1. kesterite Ag2ZnGeS4 [I-4]: r2SCAN, for one domain at 0 K size of the longitudinal piezoelectric coefficient d along c 0.0 pC/N
2. Ti4TaAl3 [P4/mmm]: r2SCAN (remark: the magnetic order is undecided) net magnetic moment 0.00 μB per atom
3. Ba2Bi2O5 [P21/c], gap: HSE06, wavelength: 2000, pitch: 900, height: 1000: r2SCAN+rVV10 with the gap of HSE06, with independent particles film's refractive index n at 2000 nm 2.21, film's extinction coefficient k at 2000 nm 0.00
4. LuNbC2 [#166]: the bands' velocities (r2SCAN, with PBEsol's spin-orbit correction) plasma energy in r2SCAN, with any correction for spin-orbit coupling 3.04 eV
5. Ho3Pt4 [#148]: isotropic Eliashberg theory in r2SCAN superconducting temperature by isotropic Eliashberg theory 0.0 K
6. ZnSb2O6 [#136], temperature: 300: Boltzmann equation in r2SCAN mean lattice thermal conductivity in r2SCAN at 300 K 19.43 W/(m K), lattice thermal conductivity in its worst direction at 300 K by the Boltzmann equation in r2SCAN 19.08 W/(m K), ratio of the best direction's lattice thermal conductivity to the worst's at 300 K by the Boltzmann equation in r2SCAN 1.06, mean width of the phonons, as a share of their frequency, at 300 K by the Boltzmann equation in r2SCAN 1.04 %, share of the lattice thermal conductivity that is tunnelling between modes at 300 K by the Boltzmann equation in r2SCAN 1.86 %
7. Ag2BeGeS4 [#82]: G0W0 from r2SCAN, before the exciton theoretical band gap by G0W0, before the exciton 2.78 eV
8. Cu2AlBSe4 [#82]: r2SCANh electronic permittivity 7.15, lowest optical vibration at Γ 70 cm⁻¹, highest vibration at Γ, with the longitudinal shift 567 cm⁻¹
9. Sc3Zr2N4(31-2) [#12]: r2SCAN work function 2.82 eV
10. MgB2O4 [#14]: r2SCAN formation energy -2.72 eV per atom
11. Hf2CoAl8 [P4/mmm]: r2SCAN shear modulus 81 GPa, Young's modulus 198 GPa
12. YAlTeO6 [#149]: r2SCAN density 5.28 g/cm³, energy above competing phases -11 meV/atom, cohesive energy 5.60 eV/atom
13. BeZnGe2As4(100) [#82]: r2SCAN surface energy 1.07 J/m²
14. Pd5Se8 [F-43m]: r2SCAN formation energy -0.30 eV per atom
15. BaSrMgTeO6 [P4/nmm], wavelength: 213, thickness: 1200, diameter: 40, bias: 3, gap: HSE06, bands: semilocal: a photodiode's simulation (drift-diffusion, with HSE06's gap and AMSET on r2SCAN's bands) photodiode bandwidth 7.98 GHz, quantum efficiency at 213 nm 100 %, bandwidth-efficiency product 7.98 GHz, saturation current density 1484.7 A/cm²
16. Pb2CdTeO6 [#15]: r2SCAN density 8.83 g/cm³, energy above competing phases 5 meV/atom, cohesive energy 3.88 eV/atom [measured: Pb2CdTeO6 (monoclinic): density = 8.932 g/cm³ (calculated from X-ray cell)]
17. delta-Ni3Sb: r2SCAN density 9.87 g/cm³, energy above competing phases 34 meV/atom, cohesive energy 4.20 eV/atom, states at Fermi level 0.70 per eV per atom
18. DyBi2O4Br [P4/mmm]: r2SCAN+rVV10 formation energy -2.24 eV per atom
19. Tl2Cr3Te6(001) [#12]: r2SCAN surface energy 0.17 J/m²
20. defect chalcopyrite ZnGa2Se4: r2SCAN+rVV10 lattice thermal conductivity along a at 300 K by the Boltzmann equation in r2SCAN 7.82 W/(m K), lattice thermal conductivity along b at 300 K by the Boltzmann equation in r2SCAN 7.82 W/(m K), lattice thermal conductivity along c at 300 K by the Boltzmann equation in r2SCAN 10.15 W/(m K), free path beyond which half of the heat is carried at 300 K by the Boltzmann equation in r2SCAN 102.1 nm, mean lattice thermal conductivity with one isotope of each element at 300 K by the Boltzmann equation in r2SCAN 8.88 W/(m K), share of the heat-carrying phonons' scattering that is by four-phonon collisions at 300 K by the Boltzmann equation in r2SCAN 7.3 %
21. Bi5Fe2O12 [C2/m]: r2SCAN+U, with independent particles film's extinction coefficient k at 365 nm 0.57, film's refractive index n at 365 nm 2.53
22. ScPtAl [Pnma]: r2SCAN formation energy -1.24 eV per atom
23. 1T-TiSe2 [#164]: r2SCAN+D4, for the best-conducting or the mean polarisation photon energy at which transitions between bands give an ε2 of 1 for the best-conducting or the mean polarisation 0.38 eV
24. defect chalcopyrite CoGa2S4: r2SCAN volume 20.7 Å³ per atom
25. Li6TeO6 [#148]: r2SCAN theoretical band gap 3.89 eV
26. CsBr3 [Pnma]: a fit to the RPA's screening (on r2SCAN's bands) inverse range of the screening 1.13 Å⁻¹
27. Tb(10-10) [#194]: r2SCAN+rVV10 surface energy 1.23 J/m²
28. LaAsP4 [#11]: r2SCAN electron-phonon coupling λ with 0.1 electrons per atom in r2SCAN 0.37, logarithmic mean energy of the phonons that couple with 0.1 electrons per atom in r2SCAN 19.0 meV, superconducting temperature by anisotropic theory with 0.1 electrons per atom in r2SCAN 0.5 K, superconducting temperature with 0.1 electrons per atom in r2SCAN 0.5 K
29. ScNi4P3(101) [#62]: r2SCAN surface energy 1.51 J/m²
30. VCr8 [#139]: r2SCAN+DMFT at 600 K with a fixed double counting resistivity's change with a tenth of the assumed scattering rate 87 %
31. Li2IrGa [#216]: r2SCAN formation energy -0.45 eV per atom
32. Ga3O3N [#166], temperature: 300: Boltzmann equation in the hybrid HSE06 mean lattice thermal conductivity at 300 K by the Boltzmann equation in HSE06 14.35 W/(m K), lattice thermal conductivity in its worst direction at 300 K by the Boltzmann equation in HSE06 14.28 W/(m K), ratio of the best direction's lattice thermal conductivity to the worst's at 300 K by the Boltzmann equation in HSE06 1.01, mean width of the phonons, as a share of their frequency, at 300 K by the Boltzmann equation in HSE06 2.07 %, share of the lattice thermal conductivity that is tunnelling between modes at 300 K by the Boltzmann equation in HSE06 3.57 %